{"compound": "rhombohedral YSr3Si8", "space_group": "R32", "method": "DFT (PBE)", "ΔE_f [eV per atom]": -0.34}
{"compound": "α-cristobalite GeO2", "space_group": "P4_12_12", "measured": "GeO2 (phase not stated): formation enthalpy -580 kJ/mol (298 K)", "method": "DFT (LDA)", "ΔE_f [eV per atom]": -1.88}
{"compound": "trigonal Nb2Se3Te", "space_group": "P3m1", "method": "DFT (PBE)", "remark": "doubtful: it includes the strain energy of another functional's geometry", "ΔE_f [eV per atom]": -0.73}
{"compound": "tetragonal ZnCuO2", "space_group": "P-4m2", "method": "DFT (PBEsol)", "remark": "doubtful: it includes the strain energy of another functional's geometry", "ΔE_f [eV per atom]": -0.87}
{"compound": "monoclinic Pb2ReTaSi2", "space_group": "C2/m", "method": "DFT (PBE)", "remark": "doubtful: it includes the strain energy of another functional's geometry", "ΔE_f [eV per atom]": 0.53}
{"compound": "hexagonal Al2SeS", "space_group": "P-6m2", "method": "SevenNet-l3i5 (machine-learned potential)", "remark": "doubtful: it includes the strain energy of another functional's geometry", "ΔE_f [eV per atom]": -0.78}
{"compound": "monoclinic CuRu", "space_group": "C2/m", "method": "DFT (PBE)", "ΔE_f [eV per atom]": 0.21}
{"compound": "trigonal InGaP2", "space_group": "P3m1", "method": "DFT (PBEsol)", "ΔE_f [eV per atom]": -0.26}
{"compound": "trigonal In3TlN4", "space_group": "P3m1", "method": "DFT (PBEsol)", "ΔE_f [eV per atom]": 0.18}
{"compound": "In3Al3N4P2", "space_group": "Cm", "method": "DFT (PBEsol)", "ΔE_f [eV per atom]": -0.44}
{"compound": "orthorhombic Al2YN3", "space_group": "Immm", "method": "DFT (PBE)", "ΔE_f [eV per atom]": -1.32}
{"compound": "rhombohedral LiGeSi", "space_group": "R3m", "method": "PBE+D3", "ΔE_f [eV per atom]": -0.07}